r2SCAN meta-GGA run on diamond-cubic germanium in Fd-3m, Sn_Ge defect, ground-state configuration in each charge state finished: isotropic principal value of the elastic dipole (positive if it expands the crystal) (charge 0) = 4.9 eV
DD-r²SCAN run on zinc-blende Si0.5Ge0.5, Se_Si defect, chemically ordered alloy, most stable configuration at every charge state (remark: not checked against measurements) finished: isotropic principal value of the elastic dipole (positive if it expands the crystal) (charge 0) = 5.0 eV
DFT (PBEsol) run on fluorite-type CoSi2 in Fm-3m, Al on Co's site (remark: not checked against measurements) finished: isotropic principal value of the elastic dipole (positive if it expands the crystal) = 12.9 eV
r2SCAN meta-GGA run on diamond cubic elemental silicon, Mo_i defect, ground-state configuration in each charge state finished: isotropic principal value of the elastic dipole (positive if it expands the crystal) (charge 0) = 1.7 eV
DFT (PBEsol) run on Ta in Im-3m, Si on Ta's site (remark: this method missed its lab check) finished: isotropic principal value of the elastic dipole (positive if it expands the crystal) = -5.8 eV
r2SCAN meta-GGA run on MgO in Fm-3m, Sc on Mg's site, in its lowest form at each charge (remark: not checked against measurements) finished: isotropic principal value of the elastic dipole (positive if it expands the crystal) (charge +1, Fermi level at the valence band top) = 4.9 eV
DD-r²SCAN run on C in Fd-3m, Na on C's site, in its lowest form at each charge finished: isotropic principal value of the elastic dipole (positive if it expands the crystal) (charge 0) = 30.4 eV
DFT (PBEsol) run on B2 nickel monoaluminide in Pm-3m, Ru_Ni defect (remark: not checked against measurements) finished: isotropic principal value of the elastic dipole (positive if it expands the crystal) = 3.9 eV
RPBE run on Au in Fm-3m, Ti on Au's site (remark: the same calculation in PBEsol missed its lab check) finished: isotropic principal value of the elastic dipole (positive if it expands the crystal) = -1.4 eV
DFT (PBEsol) run on rock-salt titanium(III) nitride in Fm-3m, Y_Ti defect (remark: not checked against measurements) finished: isotropic principal value of the elastic dipole (positive if it expands the crystal) = 17.1 eV
RPBE run on cubic metallic silver in Fm-3m, Ta_Ag defect (remark: the same calculation in PBEsol missed its lab check) finished: isotropic principal value of the elastic dipole (positive if it expands the crystal) = -0.9 eV
r2SCAN meta-GGA run on L12 scandium trialuminide, Hf_Sc defect (remark: not checked against measurements) finished: isotropic principal value of the elastic dipole (positive if it expands the crystal) = -1.1 eV